formula	symmetry	system	method	remark	result
RbK2LaBr6	#146	+1% (0001) biaxial strain, out-of-plane dimension fixed	HSE06+BSE	doubtful	binding energy E_b of the lowest-energy direct exciton 2.041 eV; lowest dipole-allowed exciton energy 3.726 eV; refractive index at λ = 589 nm from the Bethe–Salpeter equation 1.793
MnGa2In6	#189	-	r²SCAN	-	density of electronic states g(E) within roughly 0.2 eV on either side of the Fermi level 0.467 states/eV per atom; largest local spin magnetic moment μ_spin 4.138 μB
ZnMoN2	#186	+1% (10-10) biaxial strain	r²SCAN+rVV10	-	volume per atom 10.6 Å³/atom
Ga3AlP2Sb2	P3m1	-	GGA-PBEsol	-	lowest optical phonon frequency at Γ (imaginary shown as negative) 39.45 1/cm